Q: What does r2SCAN give for In-vacancy defect near the interface between Al2O3 and In0.5Ga0.5As(110) (2.6 Å into the In0.5Ga0.5As from interface 2, the lower (110) face of In0.5Ga0.5As against Al2O3, at a site bonded to 4 As) (remark: one site in one model; one charge is only metastable; includes a wider rearrangement of the stack; the defect moves or rebonds away from this site; not converged with the cell's size; an unsure charge correction; the same calculation in HSE06 missed its lab check)?
A: The Fermi level position above the In0.5Ga0.5As VBM where the stable charge state changes between 0 and -1 is -1.38 eV.